Simulation summary

When a surface Ir atom (bonded to O and 9 Ir, and to Co of the adsorbate; 1.1 Å below the adsorbate-free surface's top heavy atom) beside intact adsorbed Co(CO)3(NO) on Ir(111), with a quarter layer of O in fcc hollows (2×2) (coverage 0.98 per nm²) is calculated with RPBE ΔSCF on r2SCAN+rVV10 geometries (remark: its lab check passed, but had no case like this; partly dissociated, with a bond stretched by over 18%; at best metastable, as a reacted form is lower), the Ir 4f7/2 core-level binding energy relative to EF (calibrated against one experimental peak) is 60.76 eV and the Ir 4f7/2 binding energy shift relative to the substrate peak is -0.05 eV.